DFT results

| compound | system | theory | net spin magnetization summed over all C sites [electrons] | net spin magnetization summed over all H sites [electrons] | net spin magnetization summed over all Mg sites [electrons] | net spin magnetization summed over all Si sites [electrons] |
|---|---|---|---|---|---|---|
| 4H-silicon carbide | substitutional Mg impurity at the Si site paired with a H interstitial (Mg$_{Si}$–H$_{i}$), polytype 4H, defect charge +1, total spin 1, occupying the quasicubic silicon lattice site, point group close to Cs | r2SCAN on HSE06 geometries | 1.86 | 0.00 | 0.08 | 0.05 |